{"formula": "orthorhombic GeZr3O8", "sg": "C222, No. 21", "xc": "PBE", "effective mass of electrons [mₑ]": 1.68}
{"formula": "tetragonal MgTiO3", "sg": "P4mm, No. 99", "xc": "vdW-DF", "remark": "doubtful", "effective mass of electrons [mₑ]": 1.14}
{"formula": "orthorhombic SnGe3Si2N8", "sg": "Imm2, No. 44", "case": "(001) in-plane biaxial strain of +2%, no out-of-plane cell relaxation", "xc": "PBE", "effective mass of electrons [mₑ]": 0.20}
{"formula": "cubic MgSn2TeO6", "sg": "Fm-3m, No. 225", "case": "at the lattice parameters of MgPb2TeO6", "xc": "LDA", "effective mass of electrons [mₑ]": 0.47}
{"formula": "monoclinic TiPtS2Se2", "sg": "P2/m, No. 10", "xc": "rev-vdW-DF2", "remark": "doubtful: the gap is so narrow that the bands may be inverted", "effective mass of electrons [mₑ]": 0.33}
{"formula": "orthorhombic Na2ZnS2", "sg": "Ibam, No. 72", "xc": "PBE", "effective mass of electrons [mₑ]": 0.25}
{"formula": "Ba4GaTaO8", "sg": "C2/m", "case": "+2.4% uniaxial strain along [100]", "xc": "PBE", "remark": "doubtful", "effective mass of electrons [mₑ]": 1.54}
{"formula": "tetragonal BaAl2HfO6", "sg": "P4/mmm, No. 123", "xc": "PBE", "effective mass of electrons [mₑ]": 0.54}
{"formula": "tetragonal BaCaHf2O6", "sg": "P4/mmm, No. 123", "xc": "r2SCAN", "effective mass of electrons [mₑ]": 0.49}
{"formula": "orthorhombic ordered Hf0.25Zr0.75O2", "sg": "Amm2, No. 38", "xc": "rSCAN", "effective mass of electrons [mₑ]": 0.84}
{"formula": "tetragonal CsScNb2O7", "sg": "P4/mmm, No. 123", "xc": "PBEsol", "effective mass of electrons [mₑ]": 0.46}
{"formula": "LaLuAl2O6", "sg": "P4/mmm", "case": "at 3 GPa", "xc": "PBE", "effective mass of electrons [mₑ]": 0.53}
{"formula": "tetragonal RbGaH4", "sg": "I-4m2, No. 119", "case": "[001]–[110] shear strain: +1.5%", "xc": "LDA", "effective mass of electrons [mₑ]": 0.35}
{"formula": "trigonal Cs3As5O9", "sg": "P31m, No. 157", "xc": "LDA", "effective mass of electrons [mₑ]": 0.59}
{"formula": "double perovskite MgPb2TeO6", "sg": "Fm-3m, No. 225", "case": "biaxially strained by +0.75% in the (001) plane", "xc": "PBEsol", "effective mass of electrons [mₑ]": 0.47}
{"formula": "Ag2LiScCl6", "sg": "Fm-3m", "case": "at 1.5 GPa", "xc": "AM05", "effective mass of electrons [mₑ]": 0.34}